Benchmark for ThCr2Si2 (I4/mmm)

Lattice constant a. Calculations give 4.027 Å with PBEsol. Measurements give 4.043 Å (ThCr2Si2 type, X-ray diffraction).

Lattice constant c. Calculations give 10.35 Å with PBEsol. Experiment gives 10.577 Å (ThCr2Si2 type, X-ray diffraction).

Density. Calculations give 7.759 g/cm³ with PBEsol, 7.25 g/cm³ with r2SCAN and 7.47 g/cm³ with PBE. Experiment gives 7.53 g/cm³ (ThCr2Si2 type, X-ray density, X-ray diffraction).